Compound	Symmetry	Method	Volume per atom [Å^3/atom]
hexagonal TaCoGe	P63mc	hybrid DFT (HSE06)	14.2
In4Al2PBi5	P3m1	DFT (r2SCAN)	34.2